Task: estimate the r2SCAN result for Cu1 O8 W2 Y1 [P2/c].
Answer: calculated VBM–CBM gap 1.13 eV

Task: estimate the HSE06 result for Mo1 O24 Sn11 [Pmmm].
Answer: calculated VBM–CBM gap 1.06 eV